Calculations on the B-vacancy pair (B_Si–V_Si) in beta-silicon carbide (3C polytype, charge -1, spin 1, about Cs symmetry, nucleus: Si with 4 C at 1.84 to 1.90 Å, 1.84 Å from the atom with the most spin) with HSE (remark: the ground state is unsure; may be spin-contaminated) yield a Voronoi spin population of the atom of 0.009 electrons, a N_s↑ − N_s↓ in the atom's PAW sphere of -0.003 electrons, a local p-channel spin population (PAW-sphere projection) of -0.008 electrons and an atomic d spin population ρ_d (PAW sphere) of 0.011 electrons.